{"formula": "Ca2RuPt3Si4", "sg": "P-4m2", "case": "neutral ruthenium on the platinum site (5-fold site), simulation box of 30 atoms", "xc": "HSE06 hybrid DFT", "density of electronic states g(E) within roughly 0.4 eV on either side of the Fermi level [states/eV per atom]": 0.335}